Computed values

HSE06 run on diamond cubic Si (No. 227), (Co_i–Zn_Si) defect complex, total magnetic moment 0 μB for q = +1 and 1 μB for q = 0 (remark: may be a broken-symmetry spin state; the spin is unsure) finished: transition level above valence band (+1/0) = 0.08 eV, transition level below conduction band (+1/0) = 1.06 eV
optB88-vdW//rev-vdW-DF2 run on cyclo[C(CH3)(NCH3)N(CH3)SiH] species on mixed Ni/Si-terminated NiSi(010) (indexed in the b < a < c cell) (remark: the same calculation in rev-vdW-DF2 missed its lab check; some starts fell apart, so it may be short-lived) finished: formation energy (against CH4(g), NH3(g), SiH4(g) and H2(g)) = 2.54 eV
r2SCAN+rVV10 run on GeS2 glass, reaction S-S + HBr → S-Br + H-S of one molecule with one S-S bond, one 2.05 Å S–S bond picked for a low transition state, attacked S bonded to 1 S and 1 Ge, leaving S bonded to 1 S and 1 Ge at 101° to the bond (remark: this method missed its lab check on reaction energies; a learned potential made the glass) finished: free energy of reaction (each gas at 1 bar, 25 °C) = 0.22 eV, free energy of reaction (each gas at 1 bar, 400 °C) = 0.72 eV, free energy of reaction (each gas at 1 bar, 900 °C) = 1.36 eV
HSE06 run on wurtzite GaN (No. 186), (Si_Ga–Ca_Ga) defect complex, minimum-energy configuration at every charge state (remark: not checked against measurements) finished: lowest principal value of the elastic dipole (positive if it expands the crystal) (charge +1, Fermi level at the valence band top) = 2.5 eV, middle principal value of the elastic dipole (positive if it expands the crystal) (charge +1, Fermi level at the valence band top) = 7.5 eV, highest principal value of the elastic dipole (positive if it expands the crystal) (charge +1, Fermi level at the valence band top) = 11.8 eV
HISS run on m-ZrO2, C_i, N↑ − N↓ equivalent to 1 μB at q = -1 and 0 μB at q = -2, higher-lying local minimum at q = -1 (remark: one charge is never the lowest (negative U); this method missed its lab check) finished: transition level above valence band (-1/-2) = 3.87 eV, transition level below conduction band (-1/-2) = 2.27 eV
r2SCAN run on amorphous InGaZnO_x (In/Ga/Zn molar ratio 1/3/2), Ga atom (bonded to 4 O; 3.47 Å from the defect) at interstitial H (charge +1; as a hydroxyl; nearest metals Ga at 2.4 Å, Zn at 2.6 Å, In at 3.0 Å, Ga at 3.1 Å and Zn at 3.3 Å) (remark: not checked against measurements; a learned potential made the glass; without the cell's charged background, about 0.2 eV higher per unit of positive charge; with the core hole its sign may differ) finished: initial-state Ga 1s binding-energy shift (relative to its element's mean in the defect-free film) = -0.09 eV, initial-state Ga 1s binding-energy shift (relative to the same atom without the defect) = 0.21 eV
optB88-vdW//rev-vdW-DF2 run on reaction Ti(CH3)2Cp2* → Ti(CH3)Cp2* + CH3* on Si-terminated C54-TiSi2(111) precovered with 5.5 I per nm², A = 1.82 nm² (remark: the same calculation in rev-vdW-DF2 missed its lab check on clean surfaces' barriers; the surface itself rearranges; no saddle, and the path may rise further) finished: energy of the proposed path's top above the adsorbed reactant = 0.19 eV
ωB97M-V//ωB97X-D3(BJ) run on gas-phase dissociative ionization e⁻ + VCl3(OtBu) → VCl2(OtBu)⁺ + Cl + 2 e⁻ (remark: not checked against measurements) finished: thermochemical threshold energy at 0 K = 11.35 eV
rev-vdW-DF2 run on Hacac adsorbed on Al-terminated Ni2Al3(10-11), Hacac: acetylacetone (enol) (remark: this method missed its lab check) finished: adsorption energy (negative if bound) = -2.82 eV, formation energy (against CH4(g), H2O(g) and H2(g)) = 2.47 eV
r2SCAN+rVV10 run on hydroxylated wurtzite ZnO(0001) with a bridging OH density of 5.6 × 10¹⁴ cm⁻², C atom (in C4H10Al; bonded to 2 H, C and Al; C-C 1.54 Å, C-Al 1.97 Å) of reacted AlEt3 (split into C4H10Al (on O) and C2H5 (on Zn)), areal coverage of 0.92 per square nanometer (remark: the slab has an unscreened polarization field; other products may be lower) finished: bond length C-H = 1.10 Å, height above the adsorbate-free surface's top heavy atom = 3.3 Å
HSE06 run on zircon-type HfSiO4, Co_Hf, charge -1, spin 2, about C2v symmetry, nucleus: Co with 6 O at 2.03 to 2.12 Å, part of the defect and with the most spin (remark: not checked against measurements) finished: quadrupole coupling eQVzz/h of ⁵⁹Co = 216 MHz, field-gradient asymmetry η = 0.27
rev-vdW-DF2 run on Ir(CH2CHCH2)(CO)3* on NH-precovered Ir(211), 7.7 NH nm⁻², A = 1.82 nm² (remark: an adsorbed state may be short-lived; it may split as it lands) finished: shortest bond from adsorbate Ir to surface Ir = 2.68 Å, shortest bond from adsorbate C to surface Ir = 1.97 Å, longest Ir-C bond length within the adsorbate = 2.16 Å, longest C-C bond length within the adsorbate = 1.48 Å, C-O bond length within the adsorbate = 1.19 Å
r2SCAN molecular dynamics run on Si3N4(0001) (β phase, NH2 coverage: 6.0 nm⁻², NH coverage: 6.0 nm⁻²), one impact of a neutral 25 eV Ar atom, incident along the normal, on a line that passes 1.55 Å from H 0.1 Å above the top and 0.40 Å from H 0.8 Å below the top, slab at 0 K, depths below the host's highest atom, negative above it (remark: one trajectory, not a mean) finished: kinetic energy of the slab (at 37.1 fs) = 11.47 eV, kinetic energy of the slab (at 54.4 fs) = 9.55 eV, kinetic energy of the slab (at 91.4 fs) = 5.55 eV, kinetic energy of the slab (at 119.8 fs) = 8.33 eV, kinetic energy of the slab (at 160.8 fs) = 6.72 eV, kinetic energy of the slab (at 186.6 fs) = 6.40 eV
r2SCAN+rVV10 run on clean (-111) face of HfO2 in the monoclinic phase, Si atom (bonded to 3 H and Si, and to O of the surface) of intact adsorbed Si2H6, areal coverage of 0.76 per square nanometer (remark: at best metastable, as a reacted form is lower) finished: shortest bond length Si-H = 1.49 Å, longest bond length Si-H = 1.65 Å, bond length Si-Si = 2.40 Å, bond length Si-O (to the surface) = 1.72 Å, height above the adsorbate-free surface's top heavy atom = 1.1 Å
PBE0-D3(BJ)/SMD//B3LYP-D4 with no outer waters run on aqueous conversion of [Hg(C5H7O2)(H2O)3]⁺ (roughly seesaw, singlet, ligand bound by 1 C) to [Hg(C5H7O2)(H2O)2]⁺ (T-shaped, singlet, ligand bound by 1 C), balanced by liquid water; ligand, in any protonation state: acetylacetonate (remark: not checked against measurements) finished: standard Gibbs energy change at 25 °C = -1.0 kJ/mol
HSE06 on r2SCAN geometries run on amorphous In-Zn oxide (In:Zn = 1:1), Zn atom (bonded to 4 O; 3.71 Å from the defect) at an O vacancy holding one H (charge -1; as H on metal; the missing O was bonded to 1 In and 2 Zn; nearest metals Zn at 1.8 Å, In at 2.4 Å, Zn at 2.4 Å, In at 3.4 Å and Zn at 3.7 Å) (remark: such values missed their lab check; a learned potential made the glass; it may ionize in a larger cell; metals trap two of the electrons, and in HSE06 such forms are almost never as stable as charge +1) finished: quadrupole coupling C_Q of ⁶⁷Zn = 16.7 MHz